Calculated properties

HSEsol run on In₁₄Sr₈LiSbSe₁₆S₁₆ (Pm, #6) finished: calculated bandgap energy = 1.76 eV
DD-r2SCANH with spin-orbit coupling run on CuBa₁₀B₅N₁₂ (C2/m, #12) finished: calculated bandgap energy = 2.61 eV
DFT-r2SCAN run on Zr₅Ge₄ (P6₃/mcm, #193) finished: calculated bandgap energy = 0.00 eV
DFT-HSE06 run on ScMg₂LuCs₂Se₆ (P2₁/c, #14) finished: calculated bandgap energy = 3.06 eV
DFT-r2SCAN run on TiZn₁₃O₁₄ (P1, #1) finished: calculated bandgap energy = 0.00 eV
DFT-HSE06 run on Cu2Ta4O11 (C2/c) finished: calculated bandgap energy = 2.60 eV
DFT-HSE06 run on Mn₄Po₃Se (I4̄2m, #121) finished: calculated bandgap energy = 2.16 eV
DFT-HSE06 run on Rh₂ScYTe₂ (I4̄2d, #122) finished: calculated bandgap energy = 1.02 eV
DFT-HSE06 run on Cs2Ca2BiSb (Pmma) finished: calculated bandgap energy = 1.94 eV
DFT-HSE06 run on GaBiBa₂O₆ (Fm3̄m, #225) finished: calculated bandgap energy = 0.31 eV
DFT-PBEsol run on Na₇O₆P (Cc, #9) finished: calculated bandgap energy = 1.88 eV
DFT-HSE06 run on BeF2 (Cm) finished: calculated bandgap energy = 10.32 eV